{"formula": "H–Si(μ-O)Si–OH surface dimer", "xc": "VASP (PBE, half hole)", "O 1s XPS peak shift [eV]": 0.32, "Si 2p CLS (left atom) [eV]": 1.14}